beta-Si3N4 [P63/m], vacancy on Si's site, charge -4, no free-carrier scattering, 1e20 defects/cm³ by r2SCAN + T-matrix and Boltzmann transport (remark: this method missed its lab check on dopants that give free carriers; the defect's scattering is probably a little low; this method makes the pure crystal's conductivity far too high; a lower structure may have been missed; this charge state may not be the stable one) → ⟨τ_ph-def⁻¹⟩ at 2 THz 1.2 ns⁻¹, ⟨τ_ph-def⁻¹⟩ at 3 THz 16 ns⁻¹, ⟨τ_ph-def⁻¹⟩ at 4 THz 23 ns⁻¹, ⟨τ_ph-def⁻¹⟩ at 6 THz 250 ns⁻¹, ⟨τ_ph-def⁻¹⟩ at 8 THz 240 ns⁻¹, ⟨τ_ph-def⁻¹⟩ at 12 THz 190 ns⁻¹